Compound	Case	Theory	Remark	Minimum E_seg with respect to an equivalent bulk NiAl site (negative if bound) [eV]
Mg on the Ni site at the Σ3 (112)[1-10] symmetric tilt grain boundary of CsCl-type NiAl	1.24 solute atoms per nm²	DFT-r2SCAN	not checked against measurements	-0.47